DFT results

At the r2SCAN molecular dynamics level, the recoil ejection of AlCl from the surface of (111)-oriented aluminum with 14.5 × 10¹⁴ chlorine atoms/cm² added to its bare surface (kick along the outward normal to the group fragment of 1 Al and 1 Cl as a whole with ligands that it shared with its neighbours, which has 8 Al-Al and 1 Cl-Al bonds to the surface and whose Al lies 5.68 Å below the highest atom, 0.83 nm² cell at 0 K, one trajectory after a recoil of 11.31 eV, the departing fragment being the kicked atoms with any ligands that hung on them, less any that have broken away) shows a surface-normal kinetic energy of the escaping fragment at 114.27 fs of 0.46 eV, a surface-normal kinetic energy of the escaping fragment at 183.5 fs of 0.15 eV, a surface-normal kinetic energy of the escaping fragment at 231.84 fs of 0.69 eV, a surface-normal kinetic energy of the escaping fragment at 266.79 fs of 0.48 eV, a surface-normal kinetic energy of the escaping fragment at 305.74 fs of 0.60 eV and a surface-normal kinetic energy of the escaping fragment at 344.7 fs of 0.66 eV. At the PW6B95-D3(BJ)//ωB97X-D3(BJ) level, the gas-phase ligand exchange MoO2(acac)2 + SiH3N(CH3)2 → MoO2(N(CH3)2)(acac) + SiH3OC(CH3)(CHC(CH3)(O)) (acac: acetylacetonate) (remark: not checked against measurements) shows an enthalpy change from reactants to products at 298 K of 47.0 kJ mol⁻¹. According to PBEsol on HSE06 geometries, a Ta-on-Hf substitution neighboring a C-on-O substitution in monoclinic HfO2 (No. 14) (charge 0, spin 1/2, on the O site with 4 Hf at a mean 2.20 Å, about C1 symmetry, nucleus: Hf with 6 O at 2.03 to 2.25 Å and 1 C at 2.34 Å, 2.34 Å from the atom with the most spin) (remark: hardly checked against measurements for such a metal; this charge is never the stable one; the isotropic part lacks core polarization) has an A_iso(¹⁷⁷Hf) of 68.4 MHz and a ¹⁷⁷Hf anisotropic hyperfine parameter b (A∥ = a + 2b) of 12.6 MHz. At the r2SCAN on HSE06 geometries level, a S-on-O substitution neighboring a Hf-on-Si substitution in α-quartz SiO2 (charge -1, spin 1/2, about C1 symmetry, nucleus: O with 1 Si at 1.59 Å and 1 Hf at 1.94 Å, 1.94 Å from the atom with the most spin) (remark: this charge is never the stable one; in a test radical the isotropic part was over 25% off the all-electron value) shows an isotropic ¹⁷O HFCC of -11.7 MHz and an anisotropic part b of the ¹⁷O hyperfine interaction (A∥ = a_iso + 2b) of -1.58 MHz. At the DFT-r2SCAN level, an In atom (bonded to 6 O; 3.99 Å from the defect) at an O vacancy holding one H (charge -1; as H on metal; the missing O was bonded to 2 In and 1 Ga; nearest metals In at 2.0 Å, In at 2.1 Å, Ga at 2.1 Å, Zn at 2.7 Å and Zn at 3.2 Å) in amorphous oxide with a metal composition of In:Ga:Zn = 2:1:1 (remark: such values missed their lab check, which had only other elements; a learned potential made the glass; it may ionize in a larger cell; metals trap two of the electrons, and in HSE06 such forms are almost never as stable as charge +1) shows a QCC C_Q for In-115 of -150 MHz and a η_Q of 0.31. At the DD-RSH-CAM level, an Au-on-Zr substitution in lead zirconium oxide PbZrO3 (No. 55) (remark: this charge state isn't settled) shows a distance between Au and its nearest neighbor O in the -4 charge state of 2.18 Å and a displacement of Au from the lattice site in charge state -4 of 1.29 Å. At the r2SCAN+rVV10 + harmonic transition-state theory on rescaled rev-vdW-DF2 geometries and vibrations level, H migration toward the surface in the Si-terminated hexagonal MoSi2(10-11) slab (1.4 H atoms/nm², from its most stable site up to 2.15 Å deep to that on the surface, no tunneling) (remark: not checked against measurements; almost no barrier, so only a formal rate) shows a lg(k/s⁻¹) at 200 °C of 13.0, a lg(k/s⁻¹) at 300 °C of 13.1 and a lg(k/s⁻¹) at 400 °C of 13.1. At the rev-vdW-DF2 level, the decomposition of the OH adsorbate to H and O adatoms on rhodium (100) (remark: not checked against measurements) shows a surface reaction energy ΔE, each adsorbate in its own cell of 0.03 eV. At the DFT-HSE06 level, C_O with an additional F near the a-SiO2/a-InGaZnO4 interface, model 2 (1.9 Å into the amorphous InGaZnO4 from interface 1) (remark: one site in one model; includes a wider rearrangement of the stack; an unsure charge correction; its depth differs with its charge; not checked against measurements) shows a dissociation energy for release of a free F atom, E_F = E_VBM of a-InGaZnO4 of 1.86 eV, a dissociation energy for release of a free F atom, E_F at midgap of a-InGaZnO4 of 3.17 eV and a detachment energy of fluorine as a free atom when the Fermi level lies at the conduction band edge of amorphous InGaZnO4 of 4.48 eV. At the DFT-HSE06 level, V_N near the Si3N4/Al0.25Ga0.75N interface on the polar faces of Al0.25Ga0.75N (5.0 Å into the amorphous Si3N4 from interface 1, the metal face, (0001), of Al0.25Ga0.75N against Si3N4, at a site bonded to 3 Si) (remark: one site in one model; includes a wider rearrangement of the stack; its rebonding leaves an atom further out short of a bond; this method missed its lab check; includes rebonding) shows an offset ΔQ of the potential energy minima in the configuration coordinate diagram, +3/+1 of 18.4 amu^½ Å. At the RPBE on r2SCAN geometries level, Sb diffusion via vacancies in niobium boride NbB2 (No. 191) (on Nb's site, paired with a vacancy of Nb) (remark: not checked against measurements) shows a binding energy of the solute–vacancy pair (positive values mean binding) of 0.42 eV. At the PBE0-D3(BJ)//ωB97X-D3(BJ) level, the gas-phase dissociative electron attachment e⁻ + Te(OiPr)2 → Te(OiPr) + OiPr⁻ (remark: not checked against measurements) shows a thermochemical threshold at 0 K of 0.69 eV. According to harmonic transition-state theory on optB88-vdW//rev-vdW-DF2, SiOC(CH3)(CHC(CH3)(O))_ad → acac_ad + Si_ad on platinum (111) (acac: acetylacetonate) (remark: the same calculation in rev-vdW-DF2 missed its lab check on barriers) has a log10(k_1/s⁻¹), forward step, T = 200 °C of 4.5, a log10(k_1/s⁻¹), forward step, T = 300 °C of 6.2, a log10(k_1/s⁻¹), forward step, T = 400 °C of 7.3 and a log10 of the reverse rate coefficient in s⁻¹ per surface site at 300 °C, for unit coverages of the reacting species of 12.1. At the r2SCAN ΔSCF on r2SCAN+rVV10 geometries level, a C atom (bonded to H, 2 C and Hf) of intact adsorbed HfCp(NMe2)3 on clean CoSi2(111) surface with Si–Co–Si trilayer termination (coverage 0.91 per nm²) (remark: its lab check passed, but had no case like this; partly dissociated, with a bond stretched by over 18%; the hole is probably overscreened in this small cell; a charge-transfer final state, so the main line may lie higher) shows a C 1s core-level binding energy (CLBE, Fermi-level reference, aligned to one measured peak) of 284.05 eV. According to ωB97M-V//ωB97X-D3(BJ), the bimolecular gas-phase exchange SnHCl + AlH3 → SnH2 + AlH2Cl (remark: not checked against measurements) has an enthalpy change from reactants to products at 298 K of -29.6 kJ mol⁻¹, a reaction free energy ΔG at 100 °C and 1 bar of -30.3 kJ mol⁻¹, a reaction free energy ΔG at 200 °C and 1 bar of -30.4 kJ mol⁻¹, a reaction free energy ΔG at 300 °C and 1 bar of -30.6 kJ mol⁻¹ and a reaction free energy ΔG at 400 °C and 1 bar of -30.8 kJ mol⁻¹. At the DFT-r2SCAN level, a Zn atom (bonded to 4 O; 3.32 Å from the defect) at interstitial H (charge -1; as H on metal; nearest metals Zn at 1.7 Å, Zn at 1.7 Å, Ga at 2.9 Å, Zn at 3.2 Å and Zn at 3.2 Å) in amorphous GaZnO_x (Ga/Zn = 1/5) (remark: not checked against measurements; a learned potential made the glass; usually not the lowest form at this charge; without the cell's charged background, about 0.2 eV higher per unit of positive charge; with the core hole its sign may differ) shows a ΔE_B(Zn 1s, initial state) with respect to the pristine-film Zn average of -0.17 eV and a ΔE_B(Zn 1s, initial state) with respect to the same site in the defect-free cell of -0.26 eV. According to DFT-HSE06, Se on O's site in β-Ga2O3 (C2/m) (charge +3, spin 1/2, on the O site with 3 Ga at a mean 1.91 Å, about C1 symmetry, nucleus: O with 3 Ga at 1.85 to 1.97 Å, 2.95 Å from the atom with the most spin) (remark: this charge is never the stable one) has a l = 1 component of the spin population in the atom's PAW sphere of 0.048 electrons. At the HSE06-D3(BJ)//r2SCAN+rVV10 level, the etch step *Mg + *OH + HF(g) + NH3(g) → *Mg-F + H2O(g) + NH3(g) (HF turning OH into H2O, with NH3 as the proton's relay) on hydroxylated MgO(111), with 13.1 bridging OH per nm² (0.91 nm² cell) (remark: not checked against measurements) shows a coadsorption energy E_coads of both reactant molecules (negative = bound) of -1.19 eV and a rxn energy (sep. reactants → sep. products, best site found) of -0.87 eV. At the r2SCAN+rVV10 level, monoclinic (P21/c) HfO2 with S on 6.25% of the anion sites (stress-free, Hf32O60S4 cell) (remark: not checked against measurements) shows an energy difference from the polar Pca2_1 phase, E − E(Pca2_1) of -65.6 meV per formula unit. At the HISS level, vanadium (V, which isn't a vacancy) on Ti's site in rutile TiO2 (P42/mnm) (net spin 0 μB at charge +1 and 1 μB at charge 0) (remark: depends on the cell's size; such values missed their lab check) shows an E_em^vert (e⁻ capture, initial q = +1) of 0.99 eV and an E_abs for electron photoemission to the conduction band from q = 0 (vertical) of 3.76 eV. According to HSE06 ΔSCF on r2SCAN+rVV10 geometries, a Si atom (in H8NSi3; bonded to 3 H and N; one of 2 alike) of reacted trisilylamine (split into FH8NSi3 (with F from the slab, with no bond to the surface) and H (on Si)) on Si(100)-(2×1):F with F–Si–Si–F dimers (coverage 0.85 per nm²) (remark: its lab check passed, but had no case like this; other products may be lower) has a Si 2p3/2 core-level binding energy (CLBE, from the surface's pre-adsorption vacuum level, aligned to one measured peak) of 106.88 eV and a Si 2p3/2 binding energy shift relative to the substrate peak of 1.16 eV. At the DFT-r2SCAN level, an In atom (bonded to 6 O; 2.63 Å from the defect) at an O vacancy with one H 3.5 Å away (charge -1; as H on metal; the missing O was bonded to 1 In and 2 Ga; the metals nearest to the vacant site are In at 1.5 Å, Ga at 1.7 Å, In at 2.6 Å, Ga at 2.9 Å and Ga at 3.2 Å) in amorphous oxide with a metal composition of In:Ga:Zn = 1:2:1 (remark: not checked against measurements; a learned potential made the glass; metals trap two of the electrons, and in HSE06 such forms are almost never as stable as charge +1; without the cell's charged background, about 0.2 eV higher per unit of positive charge; with the core hole its sign may differ) shows a ΔE_B(In 1s, initial state) with respect to the pristine-film In average of 0.51 eV and a ΔE_B(In 1s, initial state) with respect to the same site in the defect-free cell of 0.16 eV. At the RPBE at r2SCAN's lattice level, an Y-on-Al substitution neighboring a C-on-O substitution in sapphire (Al2O3) (charge +3, C1 symmetry, local vibrational mode: the highest of 2, mainly a stretch of O-C) (remark: its lab check passed, but had no case like this) shows a harmonic frequency ω of 1092 cm⁻¹. According to r2SCAN+rVV10//rev-vdW-DF2, the reaction SiH2I2* → SiH2I* + I* on Si-terminated TaSi2(10-12) precovered with 7.9 CH3 per nm² (1.53 nm² cell) (remark: not checked against measurements; the surface itself rearranges; an adsorbed state may be short-lived; it may split as it lands; the layer rearranges into a higher form than its reference, and a lower one may exist; the layer has a lower arrangement that the search missed) has a surface reaction energy ΔE, each adsorbate in its own cell of -0.64 eV. At the PBEsol on HSE06 geometries level, Si on Zr's site next to Si on Zr's site in monoclinic ZrO2 (P21/c) (charge -1, spin 1/2, about C1 symmetry, nucleus: Zr with 7 O at 2.08 to 2.46 Å, with the most spin) (remark: hardly checked against measurements for such a metal; this charge is never the stable one; the orbital term is left out, and may be large; the isotropic part lacks core polarization) shows a b(⁹¹Zr) (axial hf coupling, A∥ = a + 2b) of -8.79 MHz. At the DFT-HSE06 level, a vacant O site near the interface between SiO2 and relaxed Si0.5Ge0.5(001) (0.0 Å into the amorphous SiO2 from interface 1, at a site bonded to 2 Si) (remark: one site in one model) shows a total spin magnetisation in charge state 0 of 0.00 μ_B and a shortest Si···Si separation across the vacancy, charge state 0 of 2.43 Å. According to TASK, Mg on Ga's site near the interface of Si3N4 on the polar faces of GaN (0.9 Å into the GaN from interface 1, the Ga face, (0001), of GaN against Si3N4) (remark: one site in one model; shallow levels aren't counted) has a stable charge state at the VBM of GaN of 0.00 e and a thermodynamically stable charge state at E_F = E_CBM in GaN of -1 e. At the DFT-r2SCAN level, H at an interstitial site neighboring a Ge-on-Y substitution in cubic Y2O3 (charge 0, on the Y site with 6 O at 2.28 Å) shows a net atomic charge from Bader analysis for one O atom 2.0 Å from the center of the defect of -1.40 e, a net atomic charge from Bader analysis for one O atom 2.3 Å from the center of the defect of -1.42 e, a net atomic charge from Bader analysis for one O atom 2.4 Å from the center of the defect of -1.43 e, a net atomic charge from Bader analysis for one O atom 2.6 Å from the center of the defect of -1.43 e, a net atomic charge from Bader analysis for one O atom 2.7 Å from the center of the defect of -1.42 e and a net atomic charge from Bader analysis for one O atom 2.9 Å from the center of the defect of -1.41 e. At the rev-vdW-DF2 level, Nb substituting for one Mo atom at a depth of 4.6 Å in Mo(100) shows a vertical position of Nb above the clean surface's outermost atoms of -4.59 Å, an off-centre displacement of the niobium atom of 0.01 Å, a nearest Nb–Mo separation of 2.73 Å, a Bader charge on Nb of 0.56 e and a maximum host-atom displacement Δr_max of 0.02 Å. At the transition-state theory on rev-vdW-DF2//r2SCAN+rVV10 level, the reaction SiHCl3(g) → SiHCl2* + Cl* (dissociative adsorption; SiHCl2 goes to the Ge atom and Cl to the Sn atom) at the two atoms of one dimer (bare Ge and bare Sn) on otherwise H-covered Ge(001)-2×1 (2.56 nm² cell) (remark: r2SCAN+rVV10 missed its lab check on barriers) shows a log10 of the gas-surface reaction rate in s⁻¹ per free site at a reactant gas pressure of 1 Torr and 300 °C of -2.2, a log10 of the gas-surface reaction rate in s⁻¹ per free site at a reactant gas pressure of 1 Torr and 400 °C of -1.8, a log10 of the gas-surface reaction rate in s⁻¹ per free site at a reactant gas pressure of 1 Torr and 500 °C of -1.4, a base-10 logarithm of the rate constant (s⁻¹) at 300 °C, with the adsorbed state as the initial state of 5.6, a base-10 logarithm of the rate constant (s⁻¹) at 400 °C, with the adsorbed state as the initial state of 6.5 and a base-10 logarithm of the rate constant (s⁻¹) at 500 °C, with the adsorbed state as the initial state of 7.1. According to r2SCAN-D4/SMD//B3LYP-D4, the HF2⁻ + NH4⁺ cleavage of Si(OH)3-H at its Si-H bond in water (3 further explicit waters, etchant at 1 mol/L, its parts already together, associative path) (remark: this method missed its lab check) has a Gibbs energy change ΔG for forming the prereaction complex from the separated reactants at 25 °C of -0.7 kJ mol⁻¹, a Gibbs energy of activation Δ‡G for TS1 measured from the isolated reactants (formation of the Si-F bond, 25 °C) of 47.7 kJ mol⁻¹, a Gibbs free energy change for forming the intermediate adduct from the separated reactants at 25 °C of 22.2 kJ mol⁻¹, a G(TS2) − G(separated reactants) for the Si–H bond-breaking and H-transfer step at 25 °C of 41.0 kJ mol⁻¹ and a ΔG of the product complex vs. separated reactants (25 °C) of -92.2 kJ mol⁻¹. According to RPBE, Mn-doped Rh(111)/bcc Ta(110) coincidence interface (one solute atom per 0.75 nm², matched at 6:5 surface cells, rotated by 19.5°, Ta strained by -0.4% and -2.4%) (remark: the same calculation in r2SCAN missed its lab check; an idealized interface, with no sites tried inside the Ta; the conductor would break within itself first) has a change in ideal work of separation per segregant atom, Rice-Wang thermodynamic model, segregant on the Ta fracture surface (negative if embrittling) of 0.95 eV.